DFT results

r²SCAN gives Sr2Pd7ZnP3 in I-4m2 a volume of 17.5 Å³ per atom.